Computed values

## Cu₂Ir (P3̄m1, trigonal)
PET-OMat-S (machine-learned potential) results
elastic constant C44: 60.91 GPa
ν (Hill average): 0.320
longitudinal acoustic velocity (polycrystalline average): 4.796 km s⁻¹
polycrystalline transverse sound velocity: 2.469 km s⁻¹
Debye temperature from elastic constants: 350.1 K

## PdCo₆ (C2/m, monoclinic), under biaxial strain of -1.2% in the (001) plane
GGA-PBEsol results
longest Pd bond length in the first coordination shell: 2.562 Å
out-of-plane strain normal to (001): 1.272 %

## ilmenite-type MgGeO₃, in the MgCoO₃ lattice
SevenNet-0 (machine-learned potential) results
elastic constant C44: 83.70 GPa
ν (Hill average): 0.298
longitudinal acoustic velocity (polycrystalline average): 8.069 km s⁻¹
polycrystalline transverse sound velocity: 4.326 km s⁻¹
Debye temperature from elastic constants: 674.9 K
experiment: unstrained MgGeO3 (ilmenite structure, R-3): longitudinal speed of sound = 7.97 km/s (polycrystal), transverse speed of sound = 4.21 km/s (polycrystal)

## SnPbO₂ (P4mm, tetragonal), under biaxial strain of +1.2% in the (001) plane
rev-vdW-DF2 results
out-of-plane strain normal to (001): -1.405 %

## LiI (Fm-3m), at 2 GPa
r2SCAN meta-GGA results
calculated bandgap energy: 5.0 eV
experiment: LiI (rock salt, Fm-3m) at ambient pressure: band gap = 6.1 eV (mostly low-temperature values)

## CrInMn₂O₅ (P6₃/mmc, hexagonal)
PBE+U results
volume: 13 Å^3/atom

## ordered Hf₀.₂₅Ti₀.₇₅N (R3̄m, rhombohedral), +2% [0001] uniaxial strain, lateral dimensions fixed
SCAN results
electronic DOS in a window of about ±0.2 eV centered on the Fermi energy: 0.379 states/eV per atom

## SnCdSe2 (P4/mmm)
GGA-PBEsol results
remark: doubtful
mean Fermi speed: 6.740 10⁵ m/s

## CaI2, sheet
GGA-PBEsol results
mean nearest-neighbour distance: 3.110 Å
thickness excluding van der Waals radii: 3.527 Å
a-axis lattice constant: 4.438 Å
⟨d⟩ from the Ca site to its 6 NNs: 3.110 Å

## cubic perovskite MgKH₃, under biaxial strain of +0.75% in the (001) plane
GGA-PBEsol results
minimum optical phonon frequency ω_min at the Γ point (imaginary modes negative): 186.0 cm⁻¹

## Nb₃Zr₂N₅ (R3̄m, rhombohedral)
PET-MAD-S 1.6 (machine-learned potential) results
Voigt–Reuss–Hill shear modulus: 94.81 GPa
modulus of elasticity (Hill average): 250.4 GPa
elastic constant C11: 354.0 GPa
elastic constant C12: 145.2 GPa
elastic constant C13: 195.9 GPa
elastic constant C33: 310.3 GPa

## Sr3Fe2O6 (I4/mmm)
GGA-PBE results
electronic DOS in a window of about ±0.4 eV centered on the Fermi energy: 0.348 states/eV per atom
degree of spin polarisation around EF: -53.75 %
maximum atom-resolved spin moment: 3.342 Bohr magnetons

## ordered Ga₀.₅Al₀.₅Sb (Cm, monoclinic), (001) biaxial strain, ε∥ = +2%, ε⊥ = 0
GGA-PBE results
mean nearest-neighbour distance: 2.853 Å
minimum distance from Al to its nearest neighbors: 2.837 Å
longest Al bond length in the first coordination shell: 2.898 Å

## anatase-type ZrO₂
rigid-ion Morse (force field) results
bulk elastic modulus: 201 GPa
experiment: ZrO2 (ZrO2 type, 7-coordinated, P21/c): bulk modulus = 210 GPa

## NbFeCaPbO₆ (F4̄3m, cubic)
AM05+U results
maximum atom-resolved spin moment: 4.283 Bohr magnetons

## OsRu3As8 (C2/m)
GGA-PBE results
remark: doubtful: it includes the strain energy of another functional's geometry
ΔEf: -0.3 eV atom⁻¹